Calculated properties

Formula, System, Method, Remark, Result
AlH2(CH3) adsorbed on the Al/Ir-terminated IrAl(110) surface, -, rev-vdW-DF2, a bond is so stretched that an adsorbate may be little more than its pieces, "d_min(Al–Ir), adsorbate Al to surface Ir 2.46 angstrom; shortest adsorbate-surface Al-Al bond length 2.83 angstrom; d_min(H–Ir), adsorbate H to surface Ir 1.64 angstrom; Al–C bond length in the adsorbate 1.94 angstrom; C–H bond length in the adsorbate 1.10 angstrom"
AlH3(N(CH3)3) adsorbed on Ir(111) precovered with 11.6 F per nm², simulation cell of 1.03 nm² in the surface plane, rev-vdW-DF2, it may split as it lands, "d_min(Al–Ir), adsorbate Al to surface Ir 2.47 angstrom; d_min(H–Ir), adsorbate H to surface Ir 1.64 angstrom; Al–N bond length in the adsorbate 1.92 angstrom; C–N bond length in the adsorbate 1.50 angstrom; Al–H bond length in the adsorbate 1.92 angstrom"